Computed values

## Al substituting for Zn at the 180° domain wall on (11-20) in wurtzite ZnO, armchair IDB, q = +1, 116 Å² of boundary per defect
PBEsol on r2SCAN+rVV10 geometries results
remark: not checked against measurements; uncorrected for its images' field, which can attract the wall
trapping energy of the defect at the domain wall, positive if attractive: 0.049 eV
magnitude of ΔE between the domains on either side of the wall: 0.000 eV

## α-Al2O3 (R-3c), interstitial Co, net spin 3 μB at charge +2 and 2 μB at charge +1
r2SCAN results
ΔQ (+2/+1): 1.06 amu^½ Å
maximum atomic displacement between charge states +2 and +1: 0.08 Å

## gas-phase dissociation CoCl2(NMe3)⁻ → CoCl2⁻ + NMe3
ωB97M-V//ωB97X-D3(BJ) results
remark: not checked against measurements
dissociation energy at 0 K: 0.22 eV

## amorphous InGaZnO4 quenched at 270 K/ps, O atom (bonded to 1 In, 2 Ga and 1 Zn; 2.67 Å from the defect) at an O vacancy (charge +2; the missing O was bonded to 2 In, 1 Ga and 1 Zn; nearest metals In at 2.3 Å, Zn at 2.5 Å, In at 3.0 Å, Ga at 3.3 Å and Ga at 3.4 Å)
HSE06 on r2SCAN geometries results
remark: such values missed their lab check; a learned potential made the glass; includes a lasting rearrangement of the glass
¹⁷O quadrupolar coupling constant C_Q: 1.53 MHz

## aqueous cleavage of the Sn-O bond of Sn(OH)3-OGa(OH)2(H2O) (a cluster model of an oxide of In, Ga, Zn or Sn, such as IGZO or ITO) by water, +3 explicit H2O, pure H2O, hydrolysis
PBE0-D3(BJ)/SMD//B3LYP-D4 results
remark: this method missed its lab check; the metal has fewer neighbors than in many solids, so may react far more easily than its film; the metal may hold too few waters; ωB97M-V's barriers on metals are below measured ones; forms with a further bridge, which can be much lower, were left out
effective activation Gibbs energy at 25 °C (maximum rise above the lowest preceding minimum, reactants included): 37.4 kJ/mol
log10 of the per-bond transition state theory rate in s⁻¹ at 25 °C in pure H2O: 6.2

## gas-phase reaction Si(NMe2)3(OtBu) → Si(NMe2)2(OtBu) + NMe2
a collision-limit estimate on ωB97M-V//PBE0-D3(BJ) results
remark: not checked against measurements
common logarithm of an upper bound on the high-pressure-limit rate constant in s⁻¹ at 200 °C: -26.1
common logarithm of an upper bound on the high-pressure-limit rate constant in s⁻¹ at 300 °C: -18.0
common logarithm of an upper bound on the high-pressure-limit rate constant in s⁻¹ at 400 °C: -12.2

## Ti8C5 (R-3m), r²SCAN geometry
r2SCAN results
(ρ₀λ)_a, constant mean free path: 31.4 ×10⁻¹⁶ Ω m²
ρ₀λ product along c (constant mean free path approximation): 35.8 ×10⁻¹⁶ Ω m²
ρλ (constant λ, from direction-averaged σ): 32.7 ×10⁻¹⁶ Ω m²

## RhAl (Pm-3m), slip on (110) with slip vector [001], εxx = εyy = −2%, with x and y in the plane
RPBE on r2SCAN geometries results
remark: not checked against measurements
unstable SFE with out-of-plane relaxation only: 1291 mJ/m²

## K-for-Ta substitution in amorphous Ta2N, site average
PBEsol on r2SCAN geometries results
remark: not checked against measurements; a learned potential made the glass
site-substitution energy against elemental bulk K and Ta: 4.08 eV

## reaction COCl2(g) + e⁻ → ClCO⁺(g) + Cl(g) + 2e⁻
CCSD(T)//ωB97X-D3(BJ) results
remark: not checked against measurements
thermodynamic threshold energy at 0 K: 11.54 eV

## the reaction AlO* → Al* + O* on Ru(0001)
RPBE//rev-vdW-DF2 results
forward activation barrier from the adsorbed reactant: 0.39 eV

## W5Si3 (I4/mcm), N substituting for W in an off-center position, 4b sublattice of W
PBEsol + defect scattering theory results
remark: not checked against measurements; spin-orbit coupling would change it
orientationally averaged specific residual resistivity (dilute limit): 56.8 μΩ cm per at.%

## a shorted capacitor of polar (Pca21) Hf0.5Zr0.5O2 (111) between Ru(0001) electrodes, 6 cation planes thick, ordered alloy, hcp Ru strained to fit the film, abrupt single-domain model, polarization counted from cubic fluorite, with 1/2 O added for each outermost cation at its top interface, polarized toward the top interface, planes counted from the interface that the polarization points away from
r2SCAN+rVV10 results
remark: not checked against measurements
Bader charge averaged over the cations in cation plane 1: 2.58 e
Bader charge averaged over the cations in cation plane 2: 2.67 e
Bader charge averaged over the cations in cation plane 3: 2.67 e
Bader charge averaged over the cations in cation plane 4: 2.67 e
Bader charge averaged over the cations in cation plane 5: 2.67 e
Bader charge averaged over the cations in cation plane 6: 2.62 e

## Sc-doped polar orthorhombic HfO2 (Pca2₁) with Sc on 6.25% of cation sites and charge-compensating vacancies on 1.56% of O sites, Hf30Sc2O63 SQS (one configuration), (001) film, in-plane strain -3% biaxial, single domain, long axis labelled 1, polarization axis labelled 3 with its sense taken from the fluorite parent
LDA results
remark: not checked against measurements
effective thin-film piezoelectric coefficient d33,f (substrate-clamped, along the surface normal): -1.09 pm/V

## HCOOH at the CH3-terminated Si(111) surface, one CH3 per topmost Si, adsorbed without dissociation, 0.87/nm²
HSE06-D3//r2SCAN+rVV10 results
remark: not checked against measurements
adsorption energy, negative when adsorption is favourable: -0.22 eV

## cubic SiC (3C, F-43m) doped with 4.5×10²⁰ cm⁻³ Sb (0.926% of the Si sites), periodically repeated neutral dopants, lattice constants fixed at the undoped r2SCAN values, no SOC
r2SCAN results
remark: the same calculation in HSE06 missed its lab check
Fermi level position above the VBM: 2.010 eV
electron conductivity effective mass: 0.328 m0
unscreened free-carrier plasma energy: 1.37 eV

## a-Ga-Zn-O (cation ratio Ga:Zn = 1:2), Ga atom (bonded to 4 O at 1.79 to 1.86 Å), sample 2, generated by quenching, no defect introduced
LAK on r2SCAN geometries results
remark: such values missed their lab check; a learned potential made the glass
⁷¹Ga quadrupolar coupling constant C_Q: -11.7 MHz

## clean Cu(111), bis(cyclopentadienyl)ruthenium adsorbed on a full inhibitor layer of butylphosphonic acid (bound by BuPO3H2 → PC4H10O3* + ½ H2; 5.4 per nm²), less one molecule per cell,, 1.48 nm² supercell
r2SCAN+rVV10 results
remark: not checked against measurements; the reference layer relaxed to a lower form
adsorption energy of the intact molecule, negative when bound: -0.50 eV

## a Ge dangling bond (backed by three O) near the interface of GeO2 on Ge(001), 3.7 Å into the amorphous GeO2 from interface 2, total charge 0, reaction: Ge• + NH3 → Ge-NH2 + H
RPBE results
remark: one path at one site in one model; the bonds that change differ from those named; an end point may not be fully relaxed; no saddle lies above both ends; not checked against measurements
energy of the transition state with respect to the neutral dangling bond plus free NH3: 2.27 eV

## oxygen-doped wurtzite Ga0.75Sc0.25N (6.25% of the anion sites) with 2.08% compensating cation vacancies, stress-free, single Ga35Sc12N45O3 special quasirandom structure, lowest-barrier path found without constraints for polarization reversal in 48 formula units
r2SCAN results
remark: not checked against measurements
energy barrier for polarization reversal: 88.9 meV per formula unit

## NH3* + Br* → NH2* + HBr* on the Si-terminated (10-11) surface of hexagonal MoSi2
r2SCAN+rVV10//rev-vdW-DF2 results
remark: the same calculation in rev-vdW-DF2 missed its lab check; the surface itself rearranges
activation barrier from reactants adsorbed at infinite separation: 1.61 eV

## Ta_2 on α-cristobalite SiO2(101) with 4.9 F/nm², unreacted adsorbed state
PBEsol results
remark: the same calculation in r2SCAN+rVV10 missed its lab check; an atom lies within the surface; rests on an intact structure that is metastable against reacting with the surface
energy of the heaped or upright form less the flat-lying form: 0.94 eV

## In-Ga-Zn oxide (amorphous, 4:2:3 metal atomic ratio), O atom (bonded to 3 In and 1 Zn; 3.19 Å from the defect) at interstitial H (charge +1; as a hydroxyl; nearest metals Ga at 2.5 Å, In at 2.5 Å, In at 2.6 Å, Ga at 2.7 Å and In at 2.8 Å)
HSE06 on r2SCAN geometries results
remark: such values missed their lab check; a learned potential made the glass
¹⁷O quadrupolar coupling constant C_Q: 2.90 MHz

## model native oxide of Cu: Cu2O(100), bridging OH coverage 5.6 per nm², bis(ethylcyclopentadienyl)ruthenium adsorbed on a full inhibitor layer of bis(dimethylamino)dimethylsilane (bound by SiMe2(NMe2)2 + H* → SiC4H12N* + C2H7N; 1.4 per nm²), less one molecule per cell,, 1.43 nm² supercell
HSE06-D3(BJ)//r2SCAN+rVV10 results
remark: not checked against measurements
adsorption energy of the intact molecule, negative when bound: -1.44 eV